Simulation summary

At the r2SCANh level, Sr2InGa3O8 (strontium indium gallium oxide) (space group R-3m) shows a calculated band gap of 3.39 eV. According to DFT-HSE06, Cu2 Ge1 Te3 (space group Imm2) has a calculated band gap of 0.00 eV. According to HISS, the (110) surface of LaScAgGa (space group F-43m) (5.1 Å film) (remark: doubtful: the gap is so narrow that the bands may be crossed or inverted) has a calculated band gap of 0.14 eV. At the DFT-HSE06 level, a (100) film of Hf2Si (about 10 Å thick, with Nb for the outermost Hf) shows a calculated band gap of 0.00 eV.